* transition state for conversion of Ta(OH)3Br2 and H2O into Ta(OH)4Br and HBr by homogeneous vapor-phase protonolysis, S = 0 pathway, step 1 of 2: ωB97X-D3(BJ) Ta-Br bond length (bond that breaks during the reaction) 3.46 Å, Mayer bond order of the reaction's scissile Ta–Br bond 0.25, H-O bond length (bond that breaks during the reaction) 1.02 Å, Mayer bond order of the reaction's scissile H–O bond 0.80, Ta–O distance (bond formed in the reaction) 2.20 Å, Mayer bond order of the new Ta–O bond made by the reaction 0.49
* zinc-blende CdTe (F-43m), As on Te's site next to P on Te's site, charge +1, Cs symmetry, local vibrational mode: the 3rd highest of 4: PBEsol at r²SCAN's lattice harmonic mode frequency ω (64-site supercell, Brillouin zone sampled at one point) 240 cm-1
* NiCl2 adsorbed on (111)-oriented, Ni/Si-terminated NiSi after prior adsorption of 6.9 Cl atoms per nm², surface cell area 1.16 nm²: rev-vdW-DF2 (remark: this method missed its lab check on clean surfaces; the layer rearranges into a higher form than its reference, and a lower one may exist; it may split as it lands) change in adsorption energy relative to the clean surface (positive = weaker binding) 1.66 eV
* amorphous In-Ga mixed oxide with a molar In-to-Ga ratio of 1:1, O atom (of a hydroxyl; neighbours In at 2.22 Å (which has 5 O), In at 2.23 Å (5 O), In at 2.23 Å (6 O); H at 1.019 Å; 1.02 Å from the defect) at interstitial H (charge +1; as a hydroxyl; nearest metals Ga at 2.4 Å, In at 2.6 Å, In at 2.6 Å, In at 2.7 Å and In at 2.9 Å): r²SCAN ΔSCF (remark: a learned potential made the glass; without the cell's charged background, about 0.2 eV higher per unit of positive charge) O 1s core-level shift (CLS) from the mean O binding energy in the pristine film 1.42 eV